Computed values

YScSb in P4/nmm, no. 129 | HSE06 | energy of formation -1.03 eV/atom
Cu2AlS3 in Cm | PBEsol | density of states within about 0.4 eV of the Fermi level 0.508 states/eV per atom